HfO₂ (amorphous, bare surface), reaction Mo(PhEt)2 → Mo(PhEt)* + PhEt (Mo(PhEt)2 = bis(ethylbenzene)molybdenum), in-plane cell area 1.19 nm² | r2SCAN+rVV10 (remark: this method missed its lab check on barriers; a higher saddle may lie on the way; a lower path may exist; an unconfirmed saddle; crowded by its periodic images; one patch of a glass that a learned potential made) | activation barrier relative to the adsorbed state: 1.72 eV
clean (100) surface of TiN, reaction C2H5* + H2 → C2H6 + H* at a full inhibitor layer of iodoethane (bound by EtI → C2H5* + I*; 1.7 per nm²), 1.78 nm² surface unit cell, gas-phase pressure of 10 Pa | transition-state theory on r2SCAN+rVV10 (remark: this method missed its lab check on layers' densities and losses) | Arrhenius Ea of the reaction from the adsorbed state at 250 °C: 0.65 eV | log10 of the forward prefactor in s⁻¹ at 250 °C, with the adsorbed state as the initial state: 11.9 | log10(k/s⁻¹) from the adsorbed state at 250 °C: 5.7 | common logarithm of the rate coefficient for the reverse process (per second) at 250 °C: 3.3 | Arrhenius activation energy for desorption of the gaseous product at 250 °C: 0.46 eV | lg(A/s⁻¹), desorption of the gaseous product, T = 250 °C: 15.4